First-principles data

With r2SCAN+rVV10 shifted to the HSE06 gap, we obtain for monoclinic Np1 Rb2 Se3 (C2/m, No. 12) a computed absorption onset relative to the band gap of 0.16 eV, a direct absorption edge (α = 10 μm⁻¹) of 2.81 eV, a direct absorption coefficient at 589 nm of 0.00 per μm and a photovoltaic efficiency limit of a 0.5 μm film from direct optical transitions of 14.4 %.
Calculations on monoclinic Br6 Li2 Na1 Sc1 (C2, No. 5) with r2SCAN+rVV10 shifted to the HSE06 gap yield a refractive index in the long-wavelength limit of 1.83, an electronic contribution to the dielectric constant of 3.34, a n(589 nm) of 1.87, a double refraction at long wavelengths of 0.023, a refractive-index anisotropy at 589 nm of 0.027 and a νd of 27.
With r2SCAN, we obtain for tetragonal Cu8 Ga1 (I4/mmm, No. 139) an electronic DOS at the Fermi energy of 0.30 per eV per atom.
With r2SCAN with spin–orbit coupling, we obtain for orthorhombic cobalt phosphoselenide (Pca2_1, No. 29) an electronic band gap at the r2SCAN+SOC level of 1.04 eV.
Calculations on Nb4GeC2As (P-6m2) with r2SCAN (remark: metallic, and in good metals electrons carry most of the heat) yield a B/G of 1.82, a longitudinal elastic wave velocity (vl) of 6.82 km s⁻¹, a vt of 3.84 km s⁻¹, an average sound velocity of 4.28 km s⁻¹, a Debye temp. of 524 K and a κph,min of 1.4 W/m-K.
Calculations on Ca2IrZn (R3m) with r2SCAN+rVV10 yield an ε2^inter(3 eV) of 6.0 and an ε2^inter(5 eV) of 2.7.
Calculations on VOSe (P3m1) with r2SCAN+rVV10 yield a 11 component of the elastic stiffness tensor in Voigt notation of 181 GPa, a 12 component of the elastic stiffness tensor in Voigt notation of 85.0 GPa, a 13 component of the elastic stiffness tensor in Voigt notation of 16.0 GPa, a 33 component of the elastic stiffness tensor in Voigt notation of 42.8 GPa, a 44 component of the elastic stiffness tensor in Voigt notation of 4.9 GPa and a 14 component of the elastic stiffness tensor in Voigt notation of 0.7 GPa.
Calculations on orthorhombic Mg1 O6 Pd1 Rh2 (Cmmm, No. 65) with r2SCAN yield an absorptive part ε2 of the interband dielectric function averaged from 800 to 2500 nm of 7.5.
Calculations on monoclinic Cd1 Cl2 F1 Tl1 (P2_1/m, No. 11) with r2SCAN+rVV10 yield a shortest Cd–F distance of 2.19 Å, a shortest Tl–F distance of 2.57 Å and a shortest Cd–Cl distance of 2.58 Å.
Calculations on full-Heusler Pd2MnSb with r2SCAN yield an ε2^inter(0.5 eV) of 56, an ε2^inter(0.75 eV) of 23, an ε2^inter(1 eV) of 14, an ε2^inter(1.25 eV) of 12, an ε2^inter(1.5 eV) of 12 and an ε2^inter(2 eV) of 13.
Calculations on monoclinic Ge1 Pt1 Te4 (C2/m, No. 12) with r2SCAN+rVV10 yield a 44 component of the elastic stiffness tensor in Voigt notation of 23.7 GPa, a 55 component of the elastic stiffness tensor in Voigt notation of 15.1 GPa, a 66 component of the elastic stiffness tensor in Voigt notation of 34.8 GPa, a 15 component of the elastic stiffness tensor in Voigt notation of -5.4 GPa, a 25 component of the elastic stiffness tensor in Voigt notation of -6.3 GPa and a 35 component of the elastic stiffness tensor in Voigt notation of -13.3 GPa.
With r2SCAN, we obtain for orthorhombic Al4 Sr1 Zn2 (Cmmm, No. 65) a λ at the reflectance dip of 580 nm and a R at the reflectance dip of 69 %.
Calculations on Mn3Fe(PO4)6 (R3) with r2SCAN+U yield an electronic DOS at the Fermi energy of 0.37 per eV per atom.
With r2SCAN, we obtain for CsCl-type LaHg (Pm-3m, No. 221) an ε2^inter(0.5 eV) of 31, an ε2^inter(0.75 eV) of 37, an ε2^inter(1 eV) of 36, an ε2^inter(1.25 eV) of 32, an ε2^inter(1.5 eV) of 21 and an ε2^inter(2 eV) of 22.
Calculations on cubic Fe1 Mg6 O8 (Fm-3m, No. 225) with r2SCAN+U yield a density of states effective mass for electrons of 1.3 m₀, a Nc at 300 K of 3.8e+19 per cm³, an E(next same-spin CB) − E(lowest CB) of 0.22 eV, a hole effective mass of 44 m₀, a density of states effective mass of holes of 21 m₀ and an effective valence band density of states (300 K) of 2.4e+21 per cm³.
With r2SCAN, we obtain for tetragonal Hf1 Pd4 Sn1 Zn2 (P4/mmm, No. 123) a maximum ρλ over the transport axes of 14.5 ×10⁻¹⁶ Ω m².